First-principles data

Crystal  Symmetry  Case  Method  Result
Mg5Se4S  Immm  Fe on Mg's site, site 4i at 0 0 0.2  r²SCAN with HSE06 band edges  (+/0) donor level above the valence band 0.83 eV; (+/0) donor level below the conduction band 1.86 eV; (0/-) acceptor level above the valence band 2.54 eV; (0/-) acceptor level below the conduction band 0.16 eV
AgInxAl1−xO2 (x = 0.367)  #166  random solid solution  r²SCAN  mean In–O NN distance 2.15 Å; mean Al–O NN distance 1.94 Å
alpha-GaN  -  pair made of C substituting for Ga and Cd substituting for Ga  HSE  (+/0) donor level above the valence band 0.94 eV; (+/0) donor level below the conduction band 2.26 eV
DyPSe3S  #2  N substituting for S  r²SCAN+rVV10 with HSE06 band edges  unpaired electron number in the q = +1 state 0.00; unpaired electron number in the q = 0 state 1; unpaired electron number in the q = -1 state 0.00
β-Si3N4  #176  interstitial Sb diffusion, q = -1  r²SCAN  Em along [0 0 1] 0.01 eV
IrIn2O6(101)  #136  outermost layer InO, subsurface O, from the bulk band edges  r²SCAN  IP 5.7 eV
GaCr4S8  F-43m  (100) surface, ending in 2 S over Cr2S2  r²SCAN  specific surface energy 0.4 J/m²
Cu2SiSe3  #9  H at an interstitial site  DD-RSH-CAM  (+/-) transition level above the valence band 0.63 eV; (+/-) transition level below the conduction band 1.16 eV